Calculated properties

a-InGaZnO4 at a low density of 5.24 g/cm³, O atom (bonded to 1 Ga and 3 Zn; 3.22 Å from the defect) at an O vacancy (charge +2; the missing O was bonded to 1 Ga and 3 Zn; nearest metals Zn at 1.8 Å, Ga at 2.0 Å, Zn at 2.8 Å, Zn at 2.8 Å and In at 3.5 Å); DFT-r2SCAN (remark: not checked against measurements; a learned potential made the glass; includes a lasting rearrangement of the glass; without the cell's charged background, about 0.2 eV higher per unit of positive charge; with the core hole its sign may differ); initial-state contribution to the O 1s binding energy shift from the average over O atoms in the defect-free film: 0.35 eV; O 1s binding energy shift without final-state effects, relative to the same atom in the absence of the defect: 0.34 eV
amorphous 1:1:2 indium-gallium-zinc oxide, O atom (bonded to 1 Ga and 3 Zn; 2.79 Å from the defect) at an O vacancy holding two H (charge +2; as one H on metal and a hydroxyl; the missing O was bonded to 1 In, 1 Ga and 2 Zn; nearest metals In at 2.0 Å, Zn at 2.2 Å, Zn at 2.4 Å, Ga at 2.6 Å and Zn at 3.5 Å); DFT-r2SCAN (remark: not checked against measurements; a learned potential made the glass; includes a lasting rearrangement of the glass; without the cell's charged background, about 0.2 eV higher per unit of positive charge; with the core hole its sign may differ); initial-state contribution to the O 1s binding energy shift from the average over O atoms in the defect-free film: 0.36 eV; O 1s binding energy shift without final-state effects, relative to the same atom in the absence of the defect: -0.06 eV
amorphous indium-gallium oxide (1:1 In:Ga), O atom (bonded to 2 In and 1 Ga; 3.44 Å from the defect) at interstitial H (charge +1; as a hydroxyl; nearest metals In at 2.7 Å, In at 2.7 Å, Ga at 2.8 Å, In at 2.8 Å and In at 2.9 Å); DFT-r2SCAN (remark: not checked against measurements; a learned potential made the glass; includes a lasting rearrangement of the glass; without the cell's charged background, about 0.2 eV higher per unit of positive charge; with the core hole its sign may differ); initial-state contribution to the O 1s binding energy shift from the average over O atoms in the defect-free film: -0.56 eV; O 1s binding energy shift without final-state effects, relative to the same atom in the absence of the defect: 0.07 eV
glassy Ga2O3, O atom (bonded to 4 Ga; 3.89 Å from the defect) at an O vacancy (charge 0; the missing O was bonded to 3 Ga; nearest metals Ga at 1.5 Å, Ga at 1.7 Å, Ga at 2.2 Å, Ga at 3.3 Å and Ga at 3.5 Å); DFT-r2SCAN (remark: not checked against measurements; a learned potential made the glass; with the core hole its sign may differ); initial-state contribution to the O 1s binding energy shift from the average over O atoms in the defect-free film: 0.69 eV; O 1s binding energy shift without final-state effects, relative to the same atom in the absence of the defect: 0.03 eV
amorphous indium-zinc oxide (1:1 In:Zn), O atom (bonded to 4 Zn; 3.68 Å from the defect) at interstitial H (charge +1; as a hydroxyl; nearest metals Zn at 2.4 Å, In at 2.5 Å, Zn at 2.6 Å, In at 2.7 Å and Zn at 2.7 Å); DFT-r2SCAN (remark: not checked against measurements; a learned potential made the glass; includes a lasting rearrangement of the glass; without the cell's charged background, about 0.2 eV higher per unit of positive charge; with the core hole its sign may differ); initial-state contribution to the O 1s binding energy shift from the average over O atoms in the defect-free film: 0.37 eV; O 1s binding energy shift without final-state effects, relative to the same atom in the absence of the defect: 0.04 eV
amorphous indium-gallium oxide (1:5 In:Ga), O atom (bonded to 1 In and 2 Ga; 2.56 Å from the defect) at an O vacancy holding one H (charge -1; as H on metal; the missing O was bonded to 3 Ga; nearest metals Ga at 1.9 Å, Ga at 2.0 Å, Ga at 2.6 Å, Ga at 3.2 Å and Ga at 3.4 Å); DFT-r2SCAN (remark: not checked against measurements; a learned potential made the glass; metals trap two of the electrons, and in HSE06 such forms are almost never as stable as charge +1; without the cell's charged background, about 0.2 eV higher per unit of positive charge; with the core hole its sign may differ); initial-state contribution to the O 1s binding energy shift from the average over O atoms in the defect-free film: -0.20 eV; O 1s binding energy shift without final-state effects, relative to the same atom in the absence of the defect: -0.13 eV
amorphous 1:3:6 indium-gallium-zinc oxide, O atom (bonded to 2 Ga and 2 Zn; 2.99 Å from the defect) at an O vacancy (charge 0; the missing O was bonded to 1 In, 2 Ga and 1 Zn; nearest metals Ga at 1.7 Å, Ga at 1.7 Å, Zn at 1.8 Å, In at 2.7 Å and Ga at 3.2 Å); DFT-r2SCAN (remark: not checked against measurements; a learned potential made the glass; with the core hole its sign may differ); initial-state contribution to the O 1s binding energy shift from the average over O atoms in the defect-free film: 0.57 eV; O 1s binding energy shift without final-state effects, relative to the same atom in the absence of the defect: -0.04 eV
amorphous 10:1:1 indium-gallium-zinc oxide, O atom (bonded to 3 In; 3.46 Å from the defect) at an O vacancy (charge 0; the missing O was bonded to 4 In; nearest metals In at 1.9 Å, In at 2.1 Å, In at 2.3 Å, In at 2.3 Å and In at 3.4 Å); DFT-r2SCAN (remark: not checked against measurements; a learned potential made the glass; with the core hole its sign may differ); initial-state contribution to the O 1s binding energy shift from the average over O atoms in the defect-free film: -0.28 eV; O 1s binding energy shift without final-state effects, relative to the same atom in the absence of the defect: -0.14 eV
amorphous 3:2:1 indium-gallium-zinc oxide, O atom (bonded to 3 In; to 4 In without the defect; 2.36 Å from the defect) at an O vacancy holding two H (charge +2; as one H on metal and a hydroxyl; the missing O was bonded to 2 In and 1 Zn; nearest metals In at 1.9 Å, Zn at 2.3 Å, In at 2.6 Å, Ga at 2.9 Å and Ga at 3.3 Å); DFT-r2SCAN (remark: not checked against measurements; a learned potential made the glass; without the cell's charged background, about 0.2 eV higher per unit of positive charge; with the core hole its sign may differ); initial-state contribution to the O 1s binding energy shift from the average over O atoms in the defect-free film: 0.69 eV; O 1s binding energy shift without final-state effects, relative to the same atom in the absence of the defect: 0.16 eV
amorphous In-Ga-Zn oxide (In:Ga:Zn = 2:1:2), O atom (bonded to 2 In, 1 Ga and 1 Zn; 3.20 Å from the defect) at an O vacancy (charge 0; the missing O was bonded to 2 In, 1 Ga and 1 Zn; nearest metals Zn at 1.5 Å, In at 1.9 Å, Ga at 2.5 Å, In at 2.6 Å and Zn at 3.1 Å); DFT-r2SCAN (remark: not checked against measurements; a learned potential made the glass; with the core hole its sign may differ); initial-state contribution to the O 1s binding energy shift from the average over O atoms in the defect-free film: 0.33 eV; O 1s binding energy shift without final-state effects, relative to the same atom in the absence of the defect: -0.16 eV
amorphous 3:1:1 indium-gallium-zinc oxide, O atom (bonded to 1 Ga and 2 Zn; 3.11 Å from the defect) at an O vacancy (charge 0; the missing O was bonded to 2 In and 1 Zn; nearest metals In at 1.3 Å, In at 2.2 Å, Zn at 2.8 Å, Ga at 3.2 Å and In at 3.5 Å); DFT-r2SCAN (remark: not checked against measurements; a learned potential made the glass; includes a lasting rearrangement of the glass; with the core hole its sign may differ); initial-state contribution to the O 1s binding energy shift from the average over O atoms in the defect-free film: 0.27 eV; O 1s binding energy shift without final-state effects, relative to the same atom in the absence of the defect: 0.39 eV
amorphous In-Ga-Zn oxide (In:Ga:Zn = 4:2:3), O atom (bonded to 2 In and 2 Zn; 3.59 Å from the defect) at an O vacancy (charge +2; the missing O was bonded to 1 Ga and 2 Zn; nearest metals Zn at 2.0 Å, Ga at 2.1 Å, Zn at 2.3 Å, In at 3.5 Å and Ga at 3.6 Å); DFT-r2SCAN (remark: not checked against measurements; a learned potential made the glass; without the cell's charged background, about 0.2 eV higher per unit of positive charge; with the core hole its sign may differ); initial-state contribution to the O 1s binding energy shift from the average over O atoms in the defect-free film: 0.69 eV; O 1s binding energy shift without final-state effects, relative to the same atom in the absence of the defect: 0.52 eV
amorphous 5:1:6 indium-gallium-zinc oxide, O atom (bonded to 1 In, 1 Ga and 1 Zn; 3.00 Å from the defect) at an O vacancy holding one H (charge -1; as H on metal; the missing O was bonded to 1 In, 1 Ga and 1 Zn; nearest metals Ga at 1.6 Å, In at 2.2 Å, Zn at 2.9 Å, In at 3.3 Å and In at 3.5 Å); DFT-r2SCAN (remark: not checked against measurements; a learned potential made the glass; it may ionize in a larger cell; metals trap two of the electrons, and in HSE06 such forms are almost never as stable as charge +1; without the cell's charged background, about 0.2 eV higher per unit of positive charge; with the core hole its sign may differ); initial-state contribution to the O 1s binding energy shift from the average over O atoms in the defect-free film: 0.19 eV; O 1s binding energy shift without final-state effects, relative to the same atom in the absence of the defect: 0.07 eV
glassy In2O3, O atom (bonded to 4 In; 3.52 Å from the defect) at interstitial H (charge +1; as a hydroxyl; nearest metals In at 2.9 Å, In at 2.9 Å, In at 2.9 Å, In at 3.1 Å and In at 3.1 Å); DFT-r2SCAN (remark: not checked against measurements; a learned potential made the glass; without the cell's charged background, about 0.2 eV higher per unit of positive charge; with the core hole its sign may differ); initial-state contribution to the O 1s binding energy shift from the average over O atoms in the defect-free film: 0.37 eV; O 1s binding energy shift without final-state effects, relative to the same atom in the absence of the defect: 0.04 eV
amorphous indium-zinc oxide (1:3 In:Zn), O atom (bonded to 3 In and 1 Zn; 1.59 Å from the defect) at interstitial H (charge -1; as a hydroxyl; nearest metals In at 2.3 Å, Zn at 2.4 Å, Zn at 2.6 Å, In at 2.7 Å and Zn at 2.7 Å); DFT-r2SCAN (remark: not checked against measurements; a learned potential made the glass; it may ionize in a larger cell; metals trap two of the electrons, and in HSE06 such forms are almost never as stable as charge +1; without the cell's charged background, about 0.2 eV higher per unit of positive charge; with the core hole its sign may differ); initial-state contribution to the O 1s binding energy shift from the average over O atoms in the defect-free film: -0.12 eV; O 1s binding energy shift without final-state effects, relative to the same atom in the absence of the defect: 0.24 eV
amorphous 1:1:4 indium-gallium-zinc oxide, O atom (bonded to 4 Zn; 3.01 Å from the defect) at interstitial H (charge -1; as a hydroxyl; nearest metals In at 2.5 Å, Zn at 2.7 Å, Zn at 2.7 Å, Zn at 2.7 Å and Zn at 2.7 Å); DFT-r2SCAN (remark: not checked against measurements; a learned potential made the glass; metals trap two of the electrons, and in HSE06 such forms are almost never as stable as charge +1; includes a lasting rearrangement of the glass; without the cell's charged background, about 0.2 eV higher per unit of positive charge; with the core hole its sign may differ); initial-state contribution to the O 1s binding energy shift from the average over O atoms in the defect-free film: -0.30 eV; O 1s binding energy shift without final-state effects, relative to the same atom in the absence of the defect: -0.56 eV